DFT results

Ca<sub>3</sub>MgPAsI<sub>2</sub> in Pm was studied in HSE06, where its bulk modulus B<sub>0</sub> equals 31 GPa.